Simulation summary

Crystal  Case  Theory  Remark  Bader charge on La [e]  Total Bader charge on the ligands [e]  Outward displacement Δz of the lanthanum atom [angstrom]  Shortest surface bond of the La atom [angstrom]  Number of surface bonds retained by the La atom
LaCl3(10-10) slab  top La atom (originally bonded to 8 Cl) carrying 2 N2H4, cell area 1.96 nm²  r2SCAN+rVV10  a state may be metastable  2.15  0.16  0.47  2.94  8